Computed values

atomic H adsorbed on Mo(110) precovered with 1.7 PhEt per nm², 1.75 nm² cell, PhEt: ethylbenzene
functional: optB88-vdW//rev-vdW-DF2
remark: the same calculation in rev-vdW-DF2 missed its lab check on clean surfaces; the search may have missed a lower arrangement of the layer; the clean surface's cell may differ in width
coverage-induced change in adsorption energy from the clean surface (positive if weaker): 0.00 eV

atomic H adsorbed on Ru(0001) precovered with 1.9 dmpd per nm², 1.59 nm² cell, dmpd: 2,4-dimethylpentadienyl
functional: rev-vdW-DF2
remark: this method missed its lab check on clean surfaces; the clean surface's cell may differ in width
coverage-induced change in adsorption energy from the clean surface (positive if weaker): 0.15 eV

CO2 on O/Rh(211) at an O precoverage of 15.0 atoms/nm², slab area 1.07 × 10⁻¹⁴ cm² per cell
functional: r²SCAN+rVV10//rev-vdW-DF2
remark: the same calculation in rev-vdW-DF2 missed its lab check on clean surfaces; the surface itself rearranges; the search may have missed a lower arrangement of the layer; the slab's lower magnetic state isn't used; it binds differently on the clean surface
coverage-induced change in adsorption energy from the clean surface (positive if weaker): 0.74 eV

O adatom on acetylacetonate-covered Ir(111) (1.9 ligands nm⁻²), 1.61 nm² cell, acac: acetylacetonate
functional: optB88-vdW//rev-vdW-DF2
remark: the same calculation in rev-vdW-DF2 missed its lab check on clean surfaces; the clean surface's cell may differ in width
coverage-induced change in adsorption energy from the clean surface (positive if weaker): -0.02 eV

PF3 on Al/Ni-terminated NiAl(110) in the presence of preadsorbed Al(CH3) (4.9 × 10¹⁴ cm⁻²), slab area 1.64 × 10⁻¹⁴ cm² per cell
functional: rev-vdW-DF2
remark: this method missed its lab check on clean surfaces; the clean surface's cell may differ in width
coverage-induced change in adsorption energy from the clean surface (positive if weaker): -0.07 eV

SiH3SiH2* on Si-terminated CoSi2(111) precovered by SiCl* at 5.4 nm⁻², slab area 1.12 × 10⁻¹⁴ cm² per cell
functional: RPBE//rev-vdW-DF2
remark: the same calculation in rev-vdW-DF2 missed its lab check on clean surfaces; a bond is so stretched that an adsorbate may be little more than its pieces
coverage-induced change in adsorption energy from the clean surface (positive if weaker): 0.79 eV